Relaxed structures from a DFT study of these cases:
- Ti on Si's site with added H near the interface of Si4O5N2 on Si(001)
- Ti on Si's site near the interface of Si4O5N2 on Si(001)

They can include metastable forms and reference structures, such as a clean host or a free molecule. Learned potentials proposed many of the starting structures, and made any amorphous part.

A periodic cell (H7N22O54Si153Ti, net moment 1 μB), relaxed in HSE06:
237
Lattice="11.5491 0 0 0 11.5491 0 -0.5436 -0.5228 28.8671" pbc="T T T"
O 10.916 7.288 0.166
O 3.296 11.322 0.329
O 0.388 11.356 0.317
Si 10.297 11.42 0.515
Si 9.299 3.835 0.571
O 5.139 6.034 0.603
Si 4.935 11.25 0.624
Si 2.197 3.567 0.659
Si 4.566 7.543 0.669
Si 5.185 3.292 0.83
Si 9.473 7.45 1.001
Si 2.267 7.593 1.031
Si 1.841 11.356 1.125
Si 9.56 1.79 1.821
O 5.544 8.078 1.855
Si 5.461 5.245 2.042
Si 1.793 5.53 2.03
Si 9.55 9.581 1.966
Si 5.474 1.459 2.13
Si 1.839 1.833 2.232
Si 9.375 5.517 2.224
Si 5.524 9.67 2.292
Si 1.811 9.431 2.387
Si 7.573 1.723 3.253
Si 11.354 1.865 3.409
Si 7.383 5.612 3.409
Si 11.399 5.566 3.423
Si 7.61 9.66 3.387
Si 3.642 5.569 3.51
Si 11.332 9.464 3.519
Si 3.694 1.729 3.631
Si 3.681 9.576 3.745
Si 7.479 3.654 4.714
Si 7.488 7.617 4.695
Si 7.572 -0.056 4.812
Si 11.374 3.711 4.848
Si 11.347 7.504 4.807
Si 11.357 11.459 4.781
Si 3.692 3.692 4.911
Si 3.689 7.521 4.873
Si 3.632 -0.091 5.056
Si 9.398 3.71 6.124
Si 9.395 7.542 6.123
Si 5.651 -0.111 6.218
Si 9.467 -0.089 6.182
Si 1.738 3.692 6.227
Si 5.636 3.681 6.206
Si 1.725 7.542 6.181
Si 5.633 7.565 6.178
Si 1.656 -0.102 6.253
Si 9.439 1.824 7.543
Si 5.638 5.634 7.541
Si 9.401 5.625 7.503
Si 1.696 9.484 7.526
Si 5.609 9.491 7.543
Si 9.431 9.493 7.489
Si 1.711 1.797 7.608
Si 5.617 1.782 7.587
Si 1.734 5.635 7.567
Si 3.669 1.773 8.912
Si 7.534 1.789 8.925
Si 11.338 1.811 8.934
Si 3.688 5.647 8.904
Si 7.531 5.634 8.924
Si 11.325 5.626 8.887
Si 3.638 9.509 8.858
Si 7.532 9.506 8.895
Si 11.338 9.5 8.883
Si 3.645 7.61 10.239
Si 7.532 7.583 10.244
Si 11.328 7.577 10.215
Si 3.646 -0.15 10.265
Si 7.524 -0.129 10.288
Si 11.341 -0.129 10.269
Si -0.186 3.717 10.288
Si 3.676 3.698 10.256
Si 7.511 3.704 10.272
Si 1.722 -0.119 11.626
Si 5.57 -0.106 11.618
Si 1.765 3.682 11.636
Si 5.585 3.718 11.631
Si 9.428 3.653 11.613
Si 1.686 7.566 11.581
Si 9.447 7.61 11.617
Si 5.593 7.692 11.567
Si 9.443 -0.155 11.67
Si 9.469 5.622 12.84
Si 5.538 5.746 12.835
Si 1.723 5.631 12.945
Si 1.677 9.49 12.933
Si 5.552 1.788 13.01
Si 9.438 1.758 13.039
Si 5.69 9.577 13.021
Si 1.744 1.773 13.05
Si 9.431 9.491 13.077
Si 7.505 5.778 14.048
Si -0.227 5.433 14.255
Si 3.676 5.764 14.285
Si -0.191 1.691 14.423
Si 7.479 1.713 14.364
Si 3.668 1.848 14.44
Si -0.168 9.419 14.383
Ti 3.66 9.256 14.478
Si 7.551 9.64 14.515
Si 7.335 3.843 15.271
Si -0.132 7.359 15.528
Si 7.521 7.553 15.588
Si 3.585 3.87 15.725
Si -0.168 -0.245 15.808
Si 3.765 -0.084 15.781
Si -0.289 3.585 15.821
Si 7.614 -0.008 16.061
Si 3.721 7.246 16.202
H 3.642 8.832 16.26
Si 9.056 3.851 16.756
Si 5.637 4.396 16.785
Si 9.476 7.068 16.782
Si 1.774 0.2 17.007
H 1.666 1.697 17.016
Si 5.865 6.713 17.012
Si 1.573 6.772 17.029
Si 1.649 4.315 17.078
Si 5.556 -0.023 17.311
N 9.294 5.416 17.429
Si 9.686 -0.048 17.469
O 8.295 2.748 17.782
O 5.348 10.117 18.199
O 6.024 3.911 18.336
O 1.316 7.806 18.281
N 9.754 7.625 18.415
O 9.471 10.222 18.448
O 10.243 1.101 18.535
N 5.66 1.326 18.462
Si 6.902 2.575 18.62
O 1.98 3.665 18.551
O 6.348 6.909 18.555
Si 9.71 6.004 18.962
Si 1.85 -0.058 19.354
Si 9.391 8.936 19.421
O 11.148 5.462 19.476
O 3.409 8.662 19.536
Si 4.425 9.936 19.543
N 3.56 -0.111 19.628
Si 1.806 8.366 19.711
Si 4.543 1.307 19.811
Si 7.178 7.05 19.936
Si 10.869 1.304 20.037
N 1.045 1.471 19.957
Si 1.922 3.018 20.041
N 7.813 8.662 20.032
O 7.409 2.31 20.124
N 1.197 9.986 20.059
N 8.516 5.917 20.157
N 3.482 2.509 20.585
O 1.38 7.095 20.717
O 10.391 9.018 20.749
O 7.549 -0.311 20.834
Si 0.459 5.7 20.837
O 5.41 9.686 20.798
O 10.607 -0.023 20.908
O 10.15 2.476 20.905
O 1.33 4.286 20.97
H 6.17 6.836 20.976
Si 7.009 9.734 21.08
Si 7.046 1.179 21.249
Si -0.092 10.188 21.183
N 5.367 1.156 21.361
Si 9.036 5.635 21.761
H 2.907 0.508 22.101
Si 3.878 1.603 22.087
N 10.767 5.867 22.05
O 8.65 4.143 22.239
Si 9.261 2.654 22.273
O 7.996 1.648 22.467
O 8.104 6.682 22.576
O 7.298 9.252 22.61
O 0.544 10.37 22.674
Si 7.222 7.801 23.328
O 5.638 7.411 23.378
O 10.179 2.422 23.571
O 3.948 2.044 23.654
H 1.262 4.734 23.747
Si 10.966 6.163 23.738
O 10.8 7.744 24.091
Si 1.011 10.885 24.166
N 0.862 5.459 24.325
O 3.23 8.075 24.347
O 2.512 -0.06 24.373
H 7.086 4.368 24.357
O 9.646 5.538 24.463
O 0.053 0.54 24.639
Si 4.71 7.502 24.701
Si 3.583 1.04 24.922
N 7.826 7.746 24.929
Si 10.489 1.656 24.953
N 0.885 9.478 25.126
N 7.116 4.951 25.18
Si 8.385 6.09 25.324
O 4.911 0.264 25.425
O 4.612 6.022 25.388
Si 10.912 8.753 25.36
Si 2.2 8.491 25.549
O 9.789 9.904 25.463
O 9.213 0.91 25.613
N 5.375 8.615 25.831
O 11.001 2.773 25.988
Si 1.35 5.544 25.977
Si 7.054 8.83 26.043
N 7.269 10.551 26.036
O 3.043 1.955 26.139
Si 5.744 5.143 26.179
O 1.812 7.07 26.226
Si 8.898 11.011 26.261
O 2.479 4.467 26.398
Si 5.924 -0.085 26.66
O 10.9 7.91 26.732
O 2.958 9.369 26.658
N 5.102 3.674 26.803
N 8.877 6.166 26.945
Si 3.408 3.291 27.019
N 0.003 5.249 27.013
Si 4.45 9.098 27.182
O 6.47 1.294 27.309
Si -0.4 3.611 27.354
O 6.306 6.028 27.429
Si 10.465 6.51 27.432
O 7.451 8.38 27.557
Si 6.072 2.748 27.937
Si 7.635 6.799 27.949
N 5.091 10.537 27.886
O 9.217 11.014 27.853
O 0.714 2.838 28.216
O 4.37 7.897 28.24
O 9.88 3.59 28.318
O 7.427 3.425 28.495
H 1.208 7.306 28.541
N 3.186 2.997 28.731

A periodic cell (H7N22O54Si153Ti, net moment 1 μB), relaxed in HSE06:
237
Lattice="11.5491 0 0 0 11.5491 0 -0.5436 -0.5228 28.8671" pbc="T T T"
O 10.915 7.283 0.162
O 3.297 11.32 0.334
O 0.389 11.354 0.32
Si 10.297 11.418 0.515
Si 9.3 3.833 0.57
O 5.14 6.032 0.603
Si 4.937 11.248 0.624
Si 2.197 3.565 0.658
Si 4.567 7.542 0.668
Si 5.183 3.291 0.827
Si 9.473 7.446 0.998
Si 2.269 7.591 1.031
Si 1.842 11.353 1.129
Si 9.562 1.788 1.822
O 5.545 8.075 1.856
Si 5.462 5.242 2.041
Si 1.797 5.528 2.031
Si 9.553 9.577 1.966
Si 5.476 1.459 2.129
Si 1.841 1.832 2.234
Si 9.377 5.514 2.224
Si 5.527 9.667 2.292
Si 1.813 9.427 2.389
Si 7.575 1.722 3.257
Si 11.356 1.864 3.412
Si 7.384 5.608 3.411
Si 11.403 5.563 3.424
Si 7.612 9.655 3.388
Si 3.646 5.566 3.513
Si 11.334 9.458 3.521
Si 3.697 1.727 3.633
Si 3.684 9.572 3.746
Si 7.482 3.652 4.721
Si 7.491 7.613 4.699
Si 7.576 -0.061 4.813
Si 11.351 7.499 4.811
Si 11.36 11.455 4.781
Si 3.697 3.689 4.914
Si 11.379 3.71 4.852
Si 3.694 7.518 4.877
Si 3.637 11.454 5.056
Si 9.404 3.718 6.129
Si 9.399 7.534 6.128
Si 9.471 -0.094 6.183
Si 1.744 3.689 6.232
Si 5.638 3.675 6.215
Si 1.73 7.537 6.186
Si 5.637 7.559 6.185
Si 5.655 11.43 6.221
Si 1.661 -0.109 6.253
Si 9.442 1.825 7.532
Si 5.645 5.628 7.549
Si 9.408 5.628 7.524
Si 1.704 9.48 7.531
Si 9.439 9.486 7.491
Si 1.717 1.788 7.608
Si 5.616 1.769 7.595
Si 1.739 5.631 7.574
Si 5.612 9.487 7.55
Si 3.668 1.761 8.927
Si 7.542 1.796 8.92
Si 11.339 1.823 8.923
Si 3.694 5.643 8.909
Si 7.532 5.638 8.941
Si 11.34 5.636 8.908
Si 3.642 9.486 8.87
Si 7.54 9.486 8.897
Si 11.347 9.484 8.887
Si 11.317 -0.121 10.24
Si 3.657 -0.173 10.277
Si 7.596 -0.132 10.264
Si -0.184 3.713 10.293
Si 3.676 3.69 10.254
Si 7.515 3.698 10.28
Si -0.19 7.583 10.251
Si 3.658 7.594 10.257
Si 7.532 7.584 10.274
Si 1.657 -0.194 11.627
Si 5.654 -0.164 11.574
Si 1.77 3.674 11.633
Si 5.58 3.713 11.627
Si 9.431 3.653 11.621
Si 1.722 7.575 11.622
Si 9.46 7.61 11.625
Si 5.591 7.71 11.598
Si 9.467 -0.163 11.699
Si 9.477 5.622 12.847
Si 5.534 5.739 12.841
Si 5.561 1.774 13.007
Si 9.441 1.762 13.049
Si 1.744 5.615 12.958
Si 1.815 9.442 13.049
Si 1.727 1.771 13.062
Si 5.583 9.533 13.133
Si 9.454 9.478 13.093
Ti 3.7 11.143 13.303
Si 7.507 5.778 14.043
Si -0.216 5.438 14.254
Si 3.687 5.77 14.299
Si 7.478 1.702 14.38
Si -0.124 9.412 14.378
Si -0.197 1.684 14.451
Si 3.66 1.929 14.505
Si 7.542 9.623 14.499
Si 7.331 3.846 15.269
Si -0.12 7.36 15.536
Si 7.516 7.545 15.592
H 3.671 8.802 15.604
Si -0.166 -0.262 15.814
Si 3.755 -0.115 15.786
Si -0.276 3.599 15.825
Si 3.602 3.925 15.754
Si 3.723 7.38 16.048
Si 7.613 -0.032 16.058
Si 9.061 3.85 16.748
Si 5.654 4.431 16.798
Si 9.478 7.07 16.772
Si 1.77 0.216 17.003
H 1.647 1.711 17.023
Si 1.642 6.819 16.988
Si 5.805 6.762 16.989
Si 1.658 4.351 17.084
Si 5.557 -0.026 17.302
N 9.294 5.415 17.419
Si 9.686 -0.05 17.47
O 8.298 2.744 17.767
O 5.341 10.12 18.194
O 6.043 3.926 18.341
O 1.336 7.813 18.266
N 5.657 1.333 18.447
N 9.753 7.625 18.408
O 9.467 10.223 18.449
O 10.244 1.101 18.534
O 6.317 6.941 18.535
Si 6.905 2.578 18.61
O 1.978 3.682 18.552
Si 9.704 6.005 18.953
Si 1.849 -0.05 19.348
Si 9.389 8.933 19.417
O 11.138 5.458 19.471
Si 4.423 9.94 19.542
N 3.56 -0.104 19.621
O 3.41 8.667 19.55
Si 1.806 8.37 19.7
Si 4.543 1.314 19.801
Si 7.16 7.055 19.911
Si 10.869 1.308 20.036
N 1.044 1.479 19.954
Si 1.921 3.027 20.037
N 7.809 8.662 20.026
N 1.193 9.992 20.047
O 7.416 2.304 20.111
N 8.502 5.921 20.142
N 3.481 2.515 20.579
O 1.369 7.102 20.706
O 10.388 9.02 20.745
O 7.554 -0.311 20.833
Si 0.452 5.705 20.828
O 5.412 9.697 20.796
O 10.608 -0.018 20.909
O 10.149 2.479 20.903
O 1.327 4.293 20.97
H 6.161 6.836 20.96
Si 7.01 9.735 21.075
Si 7.048 1.179 21.241
Si -0.092 10.189 21.174
N 5.369 1.162 21.35
Si 9.026 5.64 21.746
N 10.758 5.872 22.041
H 2.91 0.509 22.094
Si 3.88 1.605 22.078
O 8.646 4.147 22.23
Si 9.257 2.659 22.268
O 7.992 1.654 22.462
O 8.097 6.681 22.572
O 7.297 9.253 22.607
O 0.546 10.365 22.667
Si 7.219 7.802 23.321
O 5.634 7.413 23.376
O 3.95 2.042 23.648
O 10.171 2.427 23.57
H 1.268 4.747 23.732
Si 10.959 6.163 23.729
O 10.795 7.744 24.088
Si 1.009 10.884 24.158
N 0.855 5.458 24.318
O 3.228 8.077 24.346
O 2.51 -0.06 24.369
H 7.08 4.371 24.352
O 9.643 5.537 24.461
O 0.049 0.538 24.628
Si 4.708 7.504 24.698
Si 3.583 1.039 24.915
Si 10.487 1.655 24.948
N 7.822 7.746 24.924
N 0.882 9.478 25.123
N 7.113 4.951 25.177
Si 8.382 6.09 25.318
O 4.909 0.262 25.423
O 4.609 6.024 25.387
Si 10.91 8.752 25.357
Si 2.196 8.491 25.547
O 9.787 9.903 25.464
O 9.213 0.91 25.613
N 5.373 8.616 25.83
O 11.005 2.768 25.987
Si 1.346 5.542 25.969
Si 7.053 8.83 26.04
N 7.268 10.551 26.036
O 3.043 1.955 26.133
Si 5.741 5.143 26.177
O 1.809 7.068 26.222
Si 8.897 11.01 26.261
O 2.475 4.465 26.393
Si 5.921 -0.085 26.657
O 10.899 7.908 26.73
O 2.955 9.366 26.66
N 5.1 3.675 26.802
N 8.874 6.166 26.94
Si 3.405 3.29 27.013
N 0 5.247 27.008
Si 4.448 9.097 27.18
O 6.468 1.294 27.307
Si -0.402 3.608 27.35
O 6.304 6.027 27.428
Si 10.463 6.508 27.427
O 7.449 8.379 27.554
Si 6.07 2.748 27.935
Si 7.633 6.798 27.945
N 5.089 10.537 27.885
O 9.217 11.013 27.854
O 0.709 2.839 28.22
O 4.372 7.898 28.241
O 9.875 3.587 28.312
O 7.423 3.423 28.499
H 1.208 7.302 28.542
N 3.184 2.995 28.727

A periodic cell (H7N22O54Si153Ti, charge -1), relaxed in HSE06:
237
Lattice="11.5491 0 0 0 11.5491 0 -0.5436 -0.5228 28.8671" pbc="T T T"
O 10.91 7.28 0.159
O 0.384 11.345 0.31
O 3.291 11.31 0.324
Si 10.293 11.413 0.511
Si 9.296 3.827 0.567
O 5.136 6.026 0.598
Si 4.931 11.242 0.623
Si 2.193 3.562 0.66
Si 4.562 7.535 0.665
Si 5.18 3.286 0.828
Si 9.469 7.442 0.997
Si 2.265 7.583 1.03
Si 1.837 11.346 1.122
Si 9.558 1.781 1.817
O 5.546 8.071 1.844
Si 5.458 5.237 2.039
Si 1.79 5.521 2.032
Si 9.547 9.572 1.964
Si 5.47 1.45 2.124
Si 1.836 1.823 2.228
Si 9.372 5.509 2.22
Si 5.522 9.66 2.291
Si 1.808 9.422 2.385
Si 7.569 1.709 3.248
Si 11.351 1.852 3.407
Si 7.38 5.6 3.406
Si 11.395 5.554 3.423
Si 7.607 9.647 3.386
Si 3.641 5.557 3.51
Si 11.329 9.451 3.518
Si 3.69 1.716 3.629
Si 3.679 9.562 3.743
Si 7.476 3.637 4.709
Si 7.486 7.603 4.695
Si 7.57 -0.069 4.811
Si 11.372 3.697 4.846
Si 11.345 7.491 4.809
Si 11.354 11.446 4.782
Si 3.69 3.678 4.909
Si 3.688 7.508 4.875
Si 3.631 11.444 5.054
Si 9.394 3.69 6.119
Si 9.392 7.525 6.123
Si 9.463 -0.105 6.183
Si 1.735 3.676 6.226
Si 5.636 3.664 6.203
Si 1.723 7.526 6.183
Si 5.632 7.549 6.18
Si 5.649 11.422 6.219
Si 1.655 11.431 6.254
Si 9.44 1.808 7.542
Si 5.637 5.615 7.54
Si 9.395 5.603 7.498
Si 1.695 9.468 7.529
Si 5.606 9.476 7.546
Si 9.426 9.475 7.491
Si 1.712 1.781 7.608
Si 5.617 1.767 7.587
Si 1.731 5.617 7.568
Si 3.671 1.754 8.914
Si 7.536 1.775 8.925
Si 11.338 1.79 8.935
Si 3.687 5.626 8.903
Si 7.53 5.618 8.924
Si 11.317 5.6 8.88
Si 3.637 9.489 8.863
Si 7.528 9.489 8.901
Si 11.333 9.475 8.883
Si 11.322 7.545 10.207
Si 3.633 7.584 10.238
Si 3.646 -0.167 10.269
Si 11.343 -0.153 10.268
Si 7.526 -0.141 10.291
Si -0.181 3.695 10.289
Si 3.676 3.677 10.259
Si 7.511 3.689 10.275
Si 7.521 7.564 10.251
Si 1.719 -0.162 11.629
Si 5.575 -0.13 11.623
Si 9.431 3.639 11.614
Si 1.767 3.661 11.644
Si 5.586 3.706 11.636
Si 1.672 7.539 11.571
Si 9.443 7.594 11.614
Si 5.579 7.662 11.57
Si 9.447 -0.171 11.672
Si 9.469 5.608 12.843
Si 1.744 5.611 12.948
Si 5.512 5.725 12.857
Si 1.754 1.741 13.05
Si 9.447 1.746 13.043
Si 5.558 1.772 13.011
Si 1.747 9.449 12.951
Si 5.674 9.543 13.017
Si 9.441 9.476 13.08
Si 7.5 5.768 14.043
Si -0.218 5.427 14.246
Si 3.667 5.77 14.335
Si -0.179 1.683 14.429
Si 7.486 1.712 14.367
Si 3.677 1.866 14.446
Si -0.141 9.393 14.363
H 2.492 10.696 14.391
Ti 3.645 9.446 14.532
Si 7.549 9.625 14.507
Si 7.339 3.84 15.284
Si -0.111 7.348 15.531
Si 7.514 7.54 15.587
Si 3.602 3.867 15.726
Si -0.147 -0.266 15.797
Si -0.267 3.588 15.824
Si 3.767 -0.006 15.852
Si 7.62 -0.011 16.056
Si 3.725 7.442 16.072
Si 9.073 3.851 16.756
Si 5.641 4.417 16.796
Si 9.483 7.071 16.76
Si 1.759 0.245 17.03
Si 5.801 6.746 16.979
Si 1.658 6.811 16.982
H 1.583 1.733 17.069
Si 1.679 4.343 17.074
Si 5.572 0.021 17.335
N 9.303 5.42 17.419
Si 9.702 -0.045 17.453
O 8.316 2.768 17.81
O 5.376 10.157 18.227
O 1.343 7.798 18.272
O 6.046 3.946 18.354
N 9.752 7.635 18.401
O 9.475 10.236 18.448
O 10.262 1.102 18.529
N 5.69 1.357 18.504
O 6.321 6.947 18.527
Si 6.921 2.612 18.646
O 1.986 3.689 18.561
Si 9.709 6.016 18.946
Si 1.857 -0.038 19.359
Si 9.391 8.943 19.407
O 11.14 5.471 19.476
Si 4.434 9.958 19.549
N 3.568 -0.087 19.644
O 3.419 8.683 19.551
Si 1.816 8.375 19.693
Si 4.555 1.33 19.825
Si 7.163 7.068 19.898
Si 10.877 1.312 20.032
N 1.051 1.49 19.977
Si 1.926 3.039 20.044
N 7.811 8.677 20.023
N 8.506 5.934 20.139
N 1.202 9.996 20.052
O 7.42 2.348 20.157
N 3.486 2.531 20.6
O 1.377 7.113 20.715
O 10.389 9.025 20.74
O 7.551 -0.294 20.845
Si 0.459 5.718 20.826
O 5.412 9.703 20.815
O 10.614 -0.013 20.91
O 10.151 2.48 20.903
O 1.331 4.307 20.979
H 6.171 6.851 20.955
Si 7.013 9.747 21.074
Si -0.089 10.191 21.167
Si 7.048 1.197 21.261
N 5.371 1.176 21.384
Si 9.029 5.646 21.738
N 10.759 5.88 22.041
H 2.906 0.523 22.111
Si 3.876 1.62 22.093
O 8.655 4.154 22.231
Si 9.262 2.663 22.266
O 8.001 1.656 22.484
O 8.1 6.677 22.578
O 7.306 9.256 22.606
O 0.542 10.363 22.668
Si 7.222 7.805 23.315
O 5.635 7.416 23.373
O 10.181 2.434 23.569
O 3.937 2.055 23.667
H 1.288 4.772 23.717
Si 10.957 6.163 23.726
O 10.79 7.744 24.088
Si 1.006 10.881 24.156
H 7.079 4.374 24.345
N 0.853 5.459 24.317
O 3.226 8.072 24.344
O 2.505 -0.062 24.376
O 9.647 5.537 24.466
O 0.046 0.534 24.631
Si 4.708 7.502 24.693
Si 3.575 1.04 24.922
Si 10.486 1.655 24.943
N 7.82 7.746 24.922
N 0.88 9.475 25.123
N 7.113 4.948 25.174
Si 8.381 6.09 25.314
O 4.903 0.26 25.424
O 4.61 6.02 25.38
Si 10.907 8.751 25.355
Si 2.194 8.487 25.545
O 9.785 9.902 25.462
O 9.209 0.909 25.606
N 5.37 8.613 25.827
O 11.002 2.763 25.988
Si 1.343 5.54 25.967
Si 7.05 8.828 26.037
N 7.264 10.55 26.033
O 3.037 1.948 26.147
Si 5.74 5.139 26.173
O 1.809 7.065 26.222
Si 8.894 11.01 26.256
O 2.473 4.463 26.391
Si 5.917 -0.09 26.657
O 10.896 7.907 26.728
O 2.954 9.364 26.655
N 5.096 3.672 26.8
N 8.871 6.165 26.937
Si 3.401 3.288 27.018
N -0.004 5.245 27.004
Si 4.445 9.092 27.178
O 6.462 1.29 27.306
Si -0.404 3.606 27.349
O 6.302 6.024 27.424
Si 10.459 6.505 27.424
O 7.445 8.377 27.551
O 9.213 11.013 27.848
Si 6.065 2.745 27.935
Si 7.63 6.796 27.944
N 5.087 10.53 27.883
O 0.709 2.838 28.216
O 4.363 7.888 28.232
O 9.873 3.585 28.309
O 7.422 3.418 28.49
H 1.206 7.292 28.539
N 3.181 2.995 28.729

A periodic cell (H7N22O54Si153Ti, charge -1), relaxed in HSE06:
237
Lattice="11.5491 0 0 0 11.5491 0 -0.5436 -0.5228 28.8671" pbc="T T T"
O 10.915 7.283 0.157
O 3.294 11.316 0.328
O 0.387 11.351 0.314
Si 10.295 11.417 0.515
Si 9.3 3.83 0.568
O 5.139 6.03 0.601
Si 4.934 11.246 0.625
Si 2.195 3.565 0.662
Si 4.565 7.539 0.667
Si 5.181 3.29 0.83
Si 9.474 7.445 0.997
Si 2.267 7.586 1.033
Si 1.84 11.351 1.126
Si 9.56 1.786 1.822
O 5.548 8.075 1.847
Si 5.46 5.241 2.042
Si 1.793 5.524 2.036
Si 9.55 9.575 1.966
Si 5.472 1.456 2.129
Si 1.838 1.828 2.233
Si 9.376 5.512 2.221
Si 5.524 9.664 2.293
Si 1.811 9.425 2.387
Si 7.572 1.716 3.256
Si 11.353 1.857 3.413
Si 7.384 5.604 3.41
Si 11.397 5.558 3.428
Si 7.609 9.651 3.389
Si 3.644 5.562 3.515
Si 11.332 9.454 3.521
Si 3.693 1.721 3.634
Si 3.681 9.566 3.745
Si 7.478 3.646 4.718
Si 7.489 7.608 4.7
Si 7.572 -0.067 4.815
Si 11.347 7.496 4.813
Si 11.356 11.448 4.785
Si 3.691 3.684 4.915
Si 11.371 3.702 4.855
Si 3.69 7.514 4.879
Si 3.633 11.448 5.058
Si 9.395 3.699 6.133
Si 9.396 7.532 6.131
Si 9.466 -0.104 6.187
Si 1.737 3.682 6.233
Si 5.635 3.671 6.212
Si 1.725 7.532 6.188
Si 5.633 7.555 6.185
Si 5.651 11.425 6.223
Si 1.657 -0.114 6.258
Si 9.435 1.807 7.546
Si 5.637 5.623 7.549
Si 9.399 5.616 7.513
Si 1.698 9.473 7.536
Si 9.431 9.48 7.503
Si 1.711 1.784 7.612
Si 5.615 1.769 7.592
Si 1.734 5.625 7.575
Si 5.608 9.481 7.553
Si 3.669 1.755 8.919
Si 7.532 1.768 8.931
Si 11.335 1.796 8.935
Si 3.688 5.635 8.914
Si 7.529 5.627 8.935
Si 11.325 5.616 8.896
Si 3.638 9.495 8.873
Si 7.53 9.491 8.909
Si 11.341 9.485 8.897
Si 11.336 7.562 10.233
Si 3.647 -0.164 10.282
Si 7.512 -0.146 10.306
Si 11.343 -0.138 10.278
Si -0.182 3.699 10.289
Si 3.678 3.68 10.261
Si 7.516 3.687 10.269
Si 3.647 7.594 10.255
Si 7.517 7.573 10.268
Si 1.72 -0.141 11.642
Si 9.431 3.645 11.613
Si 1.765 3.663 11.64
Si 5.595 3.697 11.626
Si 1.693 7.537 11.603
Si 9.445 7.604 11.623
Si 5.58 7.675 11.604
Si 9.441 -0.163 11.674
Si 5.564 -0.147 11.65
Si 9.473 5.612 12.843
Si 5.524 5.707 12.844
Si 1.687 9.465 12.941
Si 5.556 1.772 13.009
Si 9.444 1.754 13.043
Si 1.758 5.597 12.964
Si 1.76 1.757 13.062
Si 5.603 9.545 13.084
Si 9.413 9.488 13.084
Si 7.503 5.771 14.041
Si -0.215 5.432 14.246
Si 3.695 5.699 14.322
Si -0.182 1.695 14.428
Si 7.482 1.719 14.365
Si -0.177 9.407 14.365
Si 3.688 1.854 14.452
Si 7.524 9.628 14.506
Ti 3.575 9.407 14.649
Si 7.338 3.846 15.282
Si -0.114 7.357 15.525
Si 7.515 7.544 15.586
Si 3.606 3.836 15.72
Si -0.163 -0.256 15.795
Si -0.267 3.597 15.824
Si 3.774 -0.013 15.855
Si 3.748 7.396 16.003
Si 7.617 -0.007 16.052
H 3.58 9.441 16.374
Si 9.072 3.858 16.751
Si 5.635 4.417 16.791
Si 9.484 7.078 16.756
Si 1.759 0.252 17.005
H 1.571 1.739 17.017
Si 5.805 6.746 16.974
Si 1.676 6.82 16.952
Si 1.69 4.348 17.058
Si 5.582 0.012 17.337
N 9.301 5.428 17.414
Si 9.693 -0.039 17.455
O 8.316 2.772 17.802
O 1.375 7.804 18.247
O 5.399 10.161 18.243
O 6.046 3.95 18.351
N 9.755 7.641 18.398
O 9.469 10.242 18.448
O 10.256 1.107 18.529
N 5.683 1.363 18.484
O 6.317 6.952 18.525
Si 6.919 2.614 18.634
O 1.989 3.701 18.551
Si 9.708 6.021 18.942
Si 1.858 -0.035 19.339
Si 9.39 8.947 19.405
O 11.139 5.472 19.47
N 3.568 -0.086 19.632
O 3.429 8.685 19.558
Si 4.439 9.961 19.554
Si 1.825 8.378 19.677
Si 4.552 1.334 19.813
Si 7.161 7.071 19.895
Si 10.88 1.316 20.028
N 1.054 1.495 19.958
Si 1.927 3.045 20.031
N 7.811 8.679 20.023
N 1.202 9.998 20.032
O 7.42 2.342 20.144
N 8.506 5.939 20.135
N 3.485 2.534 20.589
O 1.375 7.118 20.697
O 10.391 9.03 20.737
O 7.554 -0.293 20.844
Si 0.459 5.722 20.817
O 5.412 9.71 20.824
O 10.625 -0.009 20.908
O 10.155 2.482 20.903
O 1.332 4.311 20.969
H 6.17 6.852 20.953
Si 7.014 9.749 21.075
Si -0.081 10.192 21.158
Si 7.048 1.199 21.253
N 5.37 1.178 21.37
Si 9.032 5.651 21.733
N 10.763 5.885 22.036
H 2.904 0.527 22.101
Si 3.876 1.622 22.083
O 8.657 4.158 22.226
Si 9.263 2.667 22.263
O 7.998 1.663 22.476
O 8.103 6.681 22.576
O 7.311 9.259 22.608
O 0.556 10.36 22.657
Si 7.225 7.808 23.315
O 5.639 7.419 23.373
O 10.176 2.438 23.57
O 3.943 2.054 23.658
H 1.297 4.786 23.71
Si 10.96 6.167 23.723
O 10.791 7.748 24.085
Si 1.011 10.882 24.147
H 7.081 4.378 24.345
N 0.855 5.461 24.316
O 3.23 8.075 24.344
O 2.509 -0.059 24.372
O 9.649 5.54 24.464
O 0.045 0.534 24.616
Si 4.712 7.506 24.694
Si 3.58 1.043 24.917
Si 10.489 1.655 24.941
N 7.823 7.749 24.922
N 0.883 9.478 25.119
N 7.116 4.951 25.174
Si 8.384 6.093 25.314
O 4.907 0.263 25.423
O 4.613 6.024 25.381
Si 10.911 8.753 25.354
Si 2.197 8.49 25.543
O 9.787 9.904 25.465
O 9.215 0.911 25.609
N 5.373 8.617 25.829
O 11.013 2.76 25.986
Si 1.345 5.542 25.965
Si 7.053 8.831 26.038
N 7.267 10.553 26.035
O 3.042 1.952 26.141
Si 5.743 5.143 26.174
O 1.812 7.067 26.22
Si 8.897 11.013 26.259
O 2.475 4.466 26.39
Si 5.919 -0.086 26.657
O 10.9 7.908 26.726
O 2.955 9.366 26.655
N 5.099 3.676 26.801
N 8.874 6.168 26.937
Si 3.404 3.291 27.017
N -0.002 5.245 27.002
Si 4.447 9.096 27.18
O 6.464 1.294 27.307
Si -0.402 3.606 27.348
O 6.305 6.027 27.425
Si 10.462 6.507 27.423
O 7.449 8.38 27.552
Si 6.067 2.748 27.937
Si 7.634 6.798 27.944
N 5.088 10.534 27.884
O 9.216 11.016 27.851
O 0.709 2.842 28.22
O 4.365 7.892 28.235
O 9.871 3.583 28.303
O 7.422 3.421 28.496
H 1.21 7.293 28.541
N 3.183 2.997 28.729
